Computed values

| crystal | space group | case | functional | remark | formation energy [eV/atom] |
|---|---|---|---|---|---|
| ordered Mo0.25W0.75Te2 | - | atomically thin sheet | PBEsol | - | -0.11 |
| ordered Mg0.5Cd0.5Se | P3m1, no. 156 | - | PET-MAD-S 1.6 (machine-learned potential) | - | -1.12 |
| C1 N2 Nb2 Zr1 | Immm, no. 71 | - | r²SCAN+rVV10 | doubtful: it includes the strain energy of another functional's geometry | -1.32 |
| ordered ZrSeTe0.25S0.75 | - | atomically thin sheet | PBE | - | -1.43 |